| Compound | Space group | Case | Theory | Remark | Result | lab value |
|---|---|---|---|---|---|---|
| 2H-SnS2 | P-3m1 | sheet, 3 layers | r²SCAN+D3(BJ)-ATM | - | conduction band minimum below the vacuum level 5.2 eV | SnS2 (P-3m1): electron affinity = 4.24 eV |
| Cd4SSe3 | Cm | (010) surface, 8.5 Å film | PBEsol | - | surface formation energy 0.3 J/m2 | - |
| Ag3Ge | P-6m2 | (11-20) surface, 8.6 Å film | PBE | doubtful | D(E) averaged from about 0.2 eV below to about 0.2 eV above EF 0.343 states/eV per atom | - |
| α-cristobalite SiO2 | P41212 | (100) surface, 5.0 Å film | PBEsol | - | surface formation energy 0.7 J/m2 | SiO2 (phase not stated): mean surface energy = 0.2577 J/m² (powder, filler surface in air, sum of dispersion and polar components, gravimetric wetting measurement) |